According to PBEsol, intermetallic BaMn$_2$Pb$_2$ [I4/mmm] has a magnetization M of 0.00 μB per atom.

According to r2SCAN, intermetallic Fe$_5$CoNi [R3m] ((10-10)-plane biaxial strain: +3%) has a magnetization M of 2.24 μB per atom.